Computed values

With DFT-r2SCAN, we obtain for Fe2 K6 O5 (space group Cm, no. 8) a volume of 19.8 Å³ per atom.
With r2SCAN+rVV10, we obtain for Na2ZnS2 (space group Ibam) a density of 2.84 g/cm³, an energy above competing phases of 13 meV/atom and a cohesive energy of 3.19 eV/atom.
Calculations on B6 Ca1 Co1 Mn1 (space group Imm2, no. 44) with DFT-r2SCAN yield a bulk modulus of 195 GPa.
With DFT-r2SCAN, we obtain for FeGe2As (space group I212121) a density of 5.28 g/cm³, an energy above competing phases of 297 meV/atom, a cohesive energy of 3.59 eV/atom and a states at Fermi level of 0.16 per eV per atom.
Calculations on Ag2 F8 Ti1 (space group P$\bar{1}$, no. 2) with r2SCAN+U yield an energy of formation of -2.33 eV per atom.
With DFT-r2SCAN, we obtain for As5 Cd2 Ga1 Si2 (space group C2, no. 5) a volume of 23.8 Å³ per atom.
With DFT-r2SCAN, we obtain for Al1 Pt2 Zr1 (space group Fm$\bar{3}$m, no. 225) an energy of formation of -1.07 eV per atom.
Calculations on Cs7Rb3Ag2Au8 (space group P4/mmm) (no spin) with DFT-r2SCAN yield a volume of 38.4 Å³ per atom.
With DFT-r2SCAN, we obtain for Al8 Fe9 Y2 (space group R$\bar{3}$m, no. 166) a net moment of 0.95 μB per atom.
Calculations on Cr3 Ge1 N1 (space group P4/mbm, no. 127) (ISPIN = 1) with DFT-r2SCAN yield a density of 7.40 g/cm³, a cohesive energy of 3.86 eV/atom and a states at Fermi level of 1.046 per eV per atom.
Calculations on Ga1 La1 N2 (space group I$\bar{4}$2d, no. 122) with DFT-r2SCAN yield a net moment of 0.00 μB per atom.
Calculations on Mn1 O6 W2 (space group P4$_{2}$/mnm, no. 136) with r2SCAN+U yield a density of 8.49 g/cm³ and an energy above competing phases of 95 meV/atom.